## bare RuAl(110), surface Ru atom (bonded to H, 6 Al and 4 Ru, and to Si of the adsorbate; 0.1 Å above the adsorbate-free surface's top heavy atom; one of 2 alike) beside reacted SiH3Cl (split into SiH (on Ru), 2 × H (on Ru) and Cl (on Al and Ru)), coverage 1.00 per nm²
r2SCAN ΔSCF on r2SCAN+rVV10 geometries results
remark: its lab check passed, but had no case like this; other products may be lower
ΔBE(Ru 3d5/2) vs. the substrate peak: 0.38 eV
initial-state contribution to the Ru 3d5/2 core-level shift relative to the substrate peak: 0.27 eV
final-state term of ΔE<sub>B</sub>(Ru 3d5/2) relative to the substrate peak: 0.11 eV